Simulation summary

Fe2CoPd [#123], shear strain of +1.5% between the [100] and [001] directions by r²SCAN (remark: doubtful: it relaxed to a cell whose proportions differ from the given one's by over 8%) => net moment 2.08 μB per atom
CrAl3O6 [#146] by PBEsol => net moment 0.30 μB per atom